Simulation summary

indium vanadate-V, (001) surface plane, O-terminated, with O and InV beneath
functional: DFT (r2SCAN)
surface energy: 1.07 J/m²

LaY(AsO4)2 (space group I-4), (001) surface, ending in 2 O over LaAs, from the bulk band edges
functional: hybrid DFT (HSE06)
electron affinity: 1.96 eV

Ba4PtTi2O10 (space group Cmce), (100) surface, ending in half a plane of O over 2 O and Ba4PtTi2O4
functional: DFT (r2SCAN)
surface energy: 0.98 J/m²

Ca4O5Sr (space group No. 12), N substituting for O, 2c site (0, 0, 0.5)
functional: r2SCAN with HSE06 band edges
transition level above valence band (0/-1): 2.41 eV
transition level below conduction band (0/-1): 2.75 eV

Ba2CaS4Sn (space group No. 10), (111) surface plane, Ba2CaS4Sn-terminated, with Ba2CaS4Sn beneath, from the bulk band edges
functional: r2SCAN+rVV10
electron affinity: 2.12 eV

hcp rhenium, (0001) surface plane, Re-terminated, with Re beneath
functional: DFT (r2SCAN)
work function: 4.97 eV
experimental value: work function 5.5 eV (single crystal, (0001) face)

SrRuO3 (space group Pnma), dilute Cr solute
functional: DFT (r2SCAN)
remark: it replaces Ru; with a chemical potential of -1.27 eV for the replaced atom
heat of solution from its element: -4.88 eV

Heusler Ni2ScSn, (110) surface plane, Ni2ScSn-terminated, with Ni2ScSn beneath
functional: DFT (r2SCAN)
outer atoms move out from slab middle (Sc): 0.09 Å
outer atoms move out from slab middle (Ni): -0.18 Å
outer atoms move out from slab middle (Sn): 0.08 Å

Al6Fe (space group No. 63), isolated Ru solute atom
functional: DFT (r2SCAN)
remark: it replaces Fe
heat of solution at saturation: 0.01 eV
change of volume: 5.9 Å³ per solute atom

Mg2N3P (space group No. 36), Al substituting for Mg, under the most favorable growth conditions for the defect
functional: r2SCAN with HSE06 band edges
remark: further charges may be stable
formation energy with Fermi level at valence band top (charge +1): -1.67 eV

double perovskite O6SbSr2Y, Sb-site vacancy, under the most favorable growth conditions for the defect
functional: r2SCAN with HSE06 band edges
remark: further charges may be stable
formation energy with Fermi level at valence band top (charge -3): 14.96 eV
formation energy with Fermi level at valence band top (charge -4): 17.34 eV
formation energy with Fermi level at valence band top (charge -5): 20.10 eV

kyanite-type Al2GeO5 (space group No. 2), Co substituting for Al, 2i site at (0.04, 0.32, 0.3)
functional: r2SCAN with HSE06 band edges
transition level above valence band (+1/0): 1.44 eV
transition level below conduction band (+1/0): 4.60 eV
transition level above valence band (0/-1): 3.88 eV
transition level below conduction band (0/-1): 2.15 eV

CdMg2S4Zn (space group No. 121), (110) surface plane, S-terminated, with 2 Mg beneath, from the bulk band edges
functional: hybrid DFT (HSE06)
ionization potential: 6.77 eV

β-zirconium nitride bromide, Br-site vacancy
functional: DD-RSH-CAM
transition level above valence band (+1/0): 2.80 eV
transition level below conduction band (+1/0): 0.10 eV

Sr2Ag(AsO4)2 (space group C2/m), (001) surface, ending in O over O and Sr
functional: DFT (r2SCAN)
tensile surface stress averaged over directions: 0.6 N/m

zinc-blende aluminum arsenide, small electron polaron
functional: DFT (r2SCAN)
remark: no self-trapped carrier was found
trapping energy: 0.00 eV

AgCd2InSe4 (space group No. 121), Ag-on-Cd antisite
functional: r2SCAN+rVV10 with HSE06 band edges
transition level above valence band (0/-1): 0.16 eV
transition level below conduction band (0/-1): 1.03 eV

corundum-type indium oxide, Cr substituting for In, under the most favorable growth conditions for the defect
functional: r2SCAN with HSE06 band edges
formation energy with Fermi level in mid gap: -0.04 eV

Cu2SiSeS2 (space group Imm2), Se vacancy, in the growth that favours it most
functional: r2SCAN with HSE06 band edges
remark: further charges may be stable
formation energy with Fermi level at valence band top (charge -1): 3.31 eV
formation energy with Fermi level at valence band top (charge -2): 3.63 eV

SrTiO3 (space group R-3c), Eu on Sr's site, in the growth that favours it most
functional: r2SCAN with HSE06 band edges
remark: By its imaginary polar vibration the perfect crystal would distort at 0 K, and these numbers are for the undistorted form
formation energy with Fermi level in mid gap: -0.56 eV

cubic yttrium oxide, Hf substituting for Y
functional: hybrid DFT (HSE06)
transition level above valence band (+1/0): 5.18 eV
transition level below conduction band (+1/0): 0.47 eV
transition level above valence band (0/-1): 5.45 eV
transition level below conduction band (0/-1): 0.20 eV

Na3Mn2SbO6 (space group C2/m), (131) surface, ending in O over Na3Mn2SbO4
functional: r2SCAN+U
outer atoms move out from slab middle (O): -0.13 Å

BO9Tb3W (space group No. 173), Tb-on-W antisite
functional: hybrid DFT (HSE06)
remark: 4f levels left out
transition level above valence band (-1/-3): 1.93 eV
transition level below conduction band (-1/-3): 2.93 eV

O6Sc3Y (space group No. 11), Mg substituting for Sc, 2e site (0.45, 0.25, 0.33)
functional: r2SCAN with HSE06 band edges
zero phonon line (electron capture at charge 0): 3.64 eV
relaxation energy (electron capture at charge 0): 1.18 eV
mean phonon energy (electron capture at charge 0): 57 meV
lower bound on the Huang Rhys factor (electron capture at charge 0): 20.8
classical barrier to nonradiative capture (electron capture at charge 0): 1.27 eV
emission peak if radiative (electron capture at charge 0): 2.45 eV

α-quartz SiO2 (space group P3221), F on O's site next to a vacancy of Si
functional: hybrid DFT (HSE06)
remark: F_O–v_Si(-3) may not be converged; v_Si(-4) may not be converged
binding energy (positive if they attract) (Fermi level at the conduction band's bottom): 1.31 eV

corundum-type Mg4Nb2O9, O-site vacancy, Wyckoff 6f, x = 0.29, y = 0, z = 0.25
functional: hybrid DFT (HSE06)
remark: further charges may be stable
transition level above valence band (+2/+1): 3.18 eV
transition level below conduction band (+2/+1): 2.09 eV
transition level above valence band (+1/0): 3.62 eV
transition level below conduction band (+1/0): 1.65 eV

lanthanum selenite (space group No. 62), self-trapped hole (STH)
functional: DFT (r2SCAN)
trapping energy: 0.65 eV
level above valence band: 1.63 eV
distortion energy: 0.98 eV
hopping barrier: 0.23 eV

cubic zinc indium sulfide, S-on-Zn antisite
functional: DD-RSH-CAM
transition level above valence band (+1/0): 1.15 eV
transition level below conduction band (+1/0): 1.62 eV
transition level above valence band (0/-1): 1.80 eV
transition level below conduction band (0/-1): 0.97 eV
transition level above valence band (-1/-2): 2.23 eV
transition level below conduction band (-1/-2): 0.54 eV

Cu3Nb2O8 (space group P-1), (001) surface, ending in half a plane of Cu over O
functional: DFT (r2SCAN)
outer atoms move out from slab middle (Cu): -1.05 Å

Mg2SnGeN4 (space group Pmn21), Mg on Sn's site
functional: r2SCAN with HSE06 band edges
emission width at 300 K (electron capture at charge -1): 0.48 eV

calcium selenogallate (space group No. 97), Ca-site vacancy, under the most favorable growth conditions for the defect
functional: r2SCAN+rVV10 with HSE06 band edges
formation energy with Fermi level at valence band top (charge 0): 1.88 eV
formation energy with Fermi level at valence band top (charge -1): 2.33 eV
formation energy with Fermi level at valence band top (charge -2): 2.96 eV

wurtzite zinc oxide (space group No. 186), S–Cl defect pair (S_O–Cl_O)
functional: DFT (r2SCAN)
binding energy (positive if they attract) (Cl_O(+1) + S_O(0) → Cl_O–S_O(+1)): -0.05 eV